Crystal & Space group & Method & Remark & Mixing energy relative to ScNbS4 and InNbS4 in the P2/c structure [meV/atom] \\
\hline
monoclinic Nb2InScS8 & P2 & MACE-MPA-0+D3(BJ) (machine-learned potential) & doubtful: the cell and its end members may not have kept one structure & 10.93 \\